Computed values

When C14H18Br2At2N2 (space group P-1, no. 2) (+1.5% uniaxial strain along [100]) is calculated with DFT-PBEsol (remark: doubtful), the hole effective mass (harmonic mean over directions) is 3.732 m_0.